HSE06 on r2SCAN geometries run on amorphous InGaZnO4, O atom (bonded to 1 In, 1 Ga and 1 Zn; 3.32 Å from the defect) at an O vacancy holding one H (charge +1; as H on metal; the missing O was bonded to 2 In and 2 Zn; nearest metals Zn at 1.9 Å, In at 2.0 Å, In at 2.4 Å, Zn at 2.5 Å and Zn at 3.8 Å) (remark: such values missed their lab check; a learned potential made the glass; the sign means little, as η is near 1) finished: ¹⁷O quadrupole coupling C_Q (eQV_zz/h) = 4.09 MHz